Simulation summary

| Compound | Symmetry | System | Functional | Remark | Result |
|---|---|---|---|---|---|
| C12N8S2 | C2/m | - | r²SCAN+D4 | - | formation energy from the elements 0.44 eV per atom |
| monoclinic Be₂B₂O₅ | C2/c | - | DFT (r2SCAN) | - | crystal density 2.34 g/cm^3; crystal binding energy relative to isolated atoms 6.50 eV per atom |
| orthorhombic HgS | Cmcm | - | r²SCAN+rVV10 | - | net spin moment 0.00 μ_B/atom |
| rhombohedral Tc₂MnMgO₆ | R3 | - | r²SCAN+U | - | net spin moment 0.50 μ_B/atom |
| BaCdS2 | P3m1 | - | DFT (r2SCAN) | - | crystal density 4.37 g/cm^3; energy relative to the most stable decomposition products 163 meV atom⁻¹; crystal binding energy relative to isolated atoms 3.73 eV per atom |
| HgPdS2 | Pnnm | - | r²SCAN+rVV10 | - | atomic volume 21.4 Å3/atom |
| rhombohedral PdNa₂Br₆ | R-3 | - | hybrid DFT (HSE06) | - | computed minimum direct band gap 2.05 eV |
| trigonal PuCaNaF₆ | P3 | - | DFT (r2SCAN) | - | formation energy from the elements -3.93 eV per atom |
| cubic ReK₂Br₆ | - | - | r²SCAN+rVV10 | - | elastic shear modulus 10 GPa; modulus of elasticity 24 GPa |
| tetragonal AlScSi | P4/nmm | - | DFT (r2SCAN) | - | atomic volume 17.1 Å3/atom |
| tetragonal In₂BeTe₄ | I-4 | - | rev-vdW-DF2 | - | atomic volume 31.8 Å3/atom |
| monoclinic CoCaLiF₆ | C2/c | element: Li | r²SCAN+U | - | computed band gap after complete Li removal 2.06 eV |
| tetragonal RhFe₇H | I-4m2 | - | DFT (r2SCAN) | - | atomic volume 11.1 Å3/atom |
| tetragonal TiCsF₄ | P4/mmm | - | r²SCAN+rVV10 | - | maximum local moment m_max 0.68 μ_B; magnetisation μ0M 0.00 T; energy by which FM order is favored over the best competing order -34 meV per magnetic atom |
| tetragonal BeFeB | P4/nmm | - | DFT (r2SCAN) | - | atomic volume 7.7 Å3/atom |
| monoclinic Co₂Be₃O₅ | Cc | - | r²SCAN+U | - | formation energy from the elements -2.24 eV per atom |
| Li2MnGeO4 | Pmn21 | - | r²SCAN+rVV10 | - | maximum local moment m_max 3.99 μ_B; magnetisation μ0M 0.00 T; energy by which FM order is favored over the best competing order -8 meV per magnetic atom |
| CoCrF6 | P21/c | element: Co | PBEsol+U+V (U and V by linear response) | - | largest atomic magnetic moment from PBEsol+U+V 3.04 μ_B |
| GaMo₂C MAX phase | P6₃/mmc | - | DFT (r2SCAN) | - | atomic volume 13.3 Å3/atom |
| rhombohedral MoSrRa₂O₆ | R-3 | start: r²SCAN | GW (G0W0@r²SCAN) | - | computed bandgap 3.84 eV |
| cubic Zr₄NaS₈ | F-43m | - | DFT (PBE) | - | atomic volume 24.1 Å3/atom |
| cubic LiAsF₆ | Fm-3m | - | DFT (PBE) | - | formation energy from the elements -2.36 eV per atom |
| orthorhombic CdSrCs₄Se₄ | I222 | - | r²SCAN+rVV10 | - | net spin moment 0.00 μ_B/atom |
| monoclinic Ag₂Cs₂F₁₁ | Cm | - | DFT (r2SCAN) | - | crystal density 3.89 g/cm^3; energy relative to the most stable decomposition products 53 meV atom⁻¹; crystal binding energy relative to isolated atoms 2.67 eV per atom |
| hexagonal ScCsCl₃ | P6₃/mmc | - | HSEsol | - | computed minimum direct band gap 1.57 eV; crystal density 3.34 g/cm^3; energy relative to the most stable decomposition products -3 meV atom⁻¹ |
| cubic SnTl₂F₆ | Fm-3m | - | r²SCAN+rVV10 | - | computed minimum direct band gap 4.82 eV |
| Ti5V2Re | I4/mmm | - | DFT (r2SCAN) | - | maximum local moment m_max 2.01 μ_B; magnetisation μ0M 0.00 T; unsigned degree of spin polarisation at EF 0.0 %; energy by which FM order is favored over the best competing order -152 meV per magnetic atom |
| tetragonal V₃Cr₂Ba₂O₉ | P4/mmm | - | DFT (PBE) | - | crystal density 6.17 g/cm^3; energy relative to the most stable decomposition products 96 meV atom⁻¹; crystal binding energy relative to isolated atoms 5.83 eV per atom; D(EF) 0.41 per eV per atom |
| CsCu2Se3 | Cmcm | - | DFT (r2SCAN) | - | crystal density 5.13 g/cm^3; energy relative to the most stable decomposition products 133 meV atom⁻¹; crystal binding energy relative to isolated atoms 3.12 eV per atom; D(EF) 0.90 per eV per atom |
| trigonal CrCaNaF₆ | P-31c | - | DFT (PBEsol) | the magnetic order is undecided | net spin moment 0.33 μ_B/atom |
| monoclinic MgNa₂GeO₄ | Pc | - | DFT (r2SCAN) | - | net spin moment 0.00 μ_B/atom |
| NiAlSi | F-43m | - | DFT (r2SCAN) | - | crystal density 4.59 g/cm^3; energy relative to the most stable decomposition products -10 meV atom⁻¹; crystal binding energy relative to isolated atoms 4.83 eV per atom; D(EF) 0.33 per eV per atom |